## clean (110) facet of W, reaction MoCl5 → MoCl4* + Cl* at a full inhibitor layer of HCOOH (bound by HCOOH → CHO2* + ½ H2; 7.4 per nm²), 1.48 nm² surface unit cell
optB88-vdW//r2SCAN+rVV10 results
remark: not checked against measurements; the inhibitors move aside, over an unknown barrier
reaction energy (from the separated reactants to the adsorbed products): -1.26 eV

## pristine surface of amorphous InGaZnO4, Si atom (bonded to 3 Cl and Si) of intact adsorbed Si2Cl6, surface coverage 0.86 nm⁻²
PBEsol ΔSCF on r2SCAN+rVV10 geometries results
remark: not checked against measurements; one small patch, and a learned potential made the glass; at best metastable, as a reacted form is lower
core-level Si 2p3/2 binding-energy shift (relative to Si bonded to 3 Cl and Si in gaseous Si2Cl6): -0.96 eV

## diamond-cubic Ge (space group Fd-3m), interstitial Ge, at the measured lattice, charge 0, atom: Ge with 7 Ge at 2.43 to 3.02 Å, part of the defect
HSE06 ΔSCF on r2SCAN geometries results
remark: such values missed their lab check; one k-point can split like atoms by about 0.3 eV
core-level Ge 2p binding-energy shift (relative to the perfect crystal): -0.27 eV

## baddeleyite-type hafnia, tungsten interstitial defect, charge +2, atom: Hf with 7 O at 2.04 to 2.31 Å and 1 W at 2.55 Å, 2.5 Å from the defect
r2SCAN ΔSCF results
remark: such values missed their lab check, which had only other elements; the frozen core may make Hf's shifts 10 to 20% too large
initial-state part of the Hf 4f shift (relative to the perfect crystal): -0.28 eV

## In-Ga-O in the amorphous phase (In:Ga at. ratio 1:1), O atom (neighbours In at 2.00 Å (which has 4 O), In at 2.04 Å (5 O)), quenched, defect-free, sample ID 4, 1 eV broadening applied, energy calibrant: measured ZnO peak
r2SCAN with a full core hole results
remark: such values missed their lab check; a learned potential made the glass
onset of the O K-edge absorption (where the cross-section reaches 0.25 Mb): 529.95 eV
centroid of the O K-edge absorption (over 528 to 548 eV): 538.27 eV
peak energy of the O K-edge absorption (1st of 5 peaks): 532.2 eV
peak energy of the O K-edge absorption (2nd of 5 peaks): 534.2 eV
peak energy of the O K-edge absorption (3rd of 5 peaks): 536.2 eV
peak energy of the O K-edge absorption (4th of 5 peaks): 538.7 eV

## freestanding (110)-oriented film of rocksalt AlN (Fm-3m, 10 cation layers thick), uncovered surfaces
r2SCAN+rVV10 results
remark: not checked against measurements
effective coordination number in cation layer 1 (counted from the surface, mean of both faces): 3.9
effective coordination number in cation layer 2 (counted from the surface, mean of both faces): 5.75
effective coordination number in cation layer 3 (counted from the surface, mean of both faces): 6.0
effective coordination number in cation layer 4 (counted from the surface, mean of both faces): 6.0
effective coordination number in cation layer 5 (counted from the surface, mean of both faces): 6.0

## ilmenite phase of PbSnO3, cell relaxed at zero pressure
r2SCAN+rVV10 results
remark: not checked against measurements; the ilmenite-type cell's phonons weren't tested
energy relative to the perovskite phase: -38.4 meV per formula unit

## rutile-structured TiO2 with 2 aluminum substituted for titanium and 1 missing oxygen atom per 8 formula units, lowest arrangement found, (110) film strained 50% of the way to the lattice of IrO2, space group Cm
LDA results
remark: not checked against measurements
strain energy relative to the stress-free cell: 38.0 meV per formula unit
mean in-plane stress (positive if tensile): 6.6 GPa
strain imposed on the film's plane through the basal lattice constant (positive if tensile): -0.71 %
strain imposed on the film's plane through lattice constant c (positive if tensile): 3.63 %